First-principles data

With GGA-PBEsol, we obtain for HgAlGaSe2 in C2/m a calculated density of 5.703 g cm⁻³, a ⟨dNN⟩ of 2.693 angstrom, a lattice parameter along the a axis of 22.15 angstrom, a lattice parameter b of 3.726 angstrom, a length of lattice vector c of 6.455 angstrom and a conventional unit cell angle β of 95.55 deg.